With PBEsol, we obtain for InGa2Al3As6 (space group P3m1, No. 156) a volume per atom of 24 Å³/atom. With HSE06+D3(BJ), we obtain for C18H16N2O4 (space group P-1, No. 2) a calculated lowest direct band-gap energy E_dir of 3.566 eV and a hole effective mass (harmonic mean over directions) of 3.419 m0.